Computed values

| crystal | symmetry | functional | theoretical energy gap [eV] |
|---|---|---|---|
| Cu₃PSe₃S | Cm | HSE06 hybrid DFT | 1.48 |